With PET-OMat-S (machine-learned potential), we obtain for IrWO5 [Amm2] a lowest optical phonon at the zone centre (negative if imaginary) of 88.15 cm⁻¹. Calculations on a neutral Si vacancy (site 2 of 4) in ordered Sn0.2Si0.8C [R3m] (30-site supercell, all Δμ = 0 relative to the elemental phases) with SevenNet-l3i5 (machine-learned potential) yield a defect formation energy of 6.48 eV.